| crystal | space group | system | method | remark | γ_surf [J m⁻²] |
|---|---|---|---|---|---|
| Sr₂MnWO₆ | P2₁/c, no. 14 | (112) slab | DFT (r2SCAN) | - | 1.06 |
| VW | Cmmm, no. 65 | (111) slab | DFT-PBEsol | - | 3.51 |
| β-MnO2 | P42/mnm | (100) surface | DFT (r2SCAN) | - | 1.49 |
| AgInS2 | Fd-3m | (311) surface | DFT (r2SCAN) | may be polar | 0.59 |
| Ge₄Se₃S | P1̄, no. 2 | (11̄2) slab | r²SCAN+rVV10 | - | 0.33 |
| KNa3InGa3BiSb15 | Pm | (001) surface | r²SCAN+rVV10 | - | 0.47 |
| Cu2ZnBSe3Br | Pmn21 | (010) surface | DFT (r2SCAN) | - | 0.23 |
| SnGeTe₂ | Cm, no. 8 | (201̄) slab | DFT (r2SCAN) | - | 0.21 |
| HfTiNb₂ | F4̄3m, no. 216 | (100) slab | DFT (r2SCAN) | - | 1.98 |
| La₄Ti₃O₁₂ | R32, no. 155 | (101̄4) slab | DFT (r2SCAN) | - | 1.16 |
| C40 TaSi2 | P6222 | (10-12) surface | r²SCAN+rVV10 | - | 2.54 |
| ZnAl2Te4 | Pc | (010) surface | DFT (r2SCAN) | - | 0.35 |
| Au₂SnS₂ | P2₁/c, no. 14 | (110) slab | DFT (r2SCAN) | perhaps lowered by a distortion | 0.15 |
| CuIrTe₂ | P3̄m1, no. 164 | (011̄2) slab | DFT-PBEsol | - | 0.61 |
| ThPtSi₃ | I4mm, no. 107 | (101) slab | DFT (r2SCAN) | - | 1.29 |
| Co2NiB | Pnma | (111) surface | DFT (r2SCAN) | - | 2.61 |
| KAgTa₂Si₄O₁₄ | Pc, no. 7 | (100) slab | DFT (r2SCAN) | may be polar | 0.68 |
| NaSbSe₂ | R3̄m, no. 166 | (101̄1) slab | DFT (r2SCAN) | - | 0.25 |
| Ac₂Ge₂O₇ | P2₁/c, no. 14 | (101̄) slab | DFT (r2SCAN) | - | 0.67 |
| PNS | P2₁2₁2₁, no. 19 | (010) slab | r²SCAN+D4 | - | 0.74 |
| ErHg₂ | P6/mmm, no. 191 | (101̄2) slab | DFT (r2SCAN) | - | 0.87 |
| KSr3Ti2Ta2O12 | P-4m2 | (210) surface | DFT (r2SCAN) | - | 1.40 |
| Cs₂LiAs₇ | R3m, no. 160 | (011̄2) slab | r²SCAN+rVV10 | perhaps lowered by a distortion | 0.31 |
| chalcopyrite lithium indium telluride | - | (110) slab | DFT (r2SCAN) | - | 0.34 |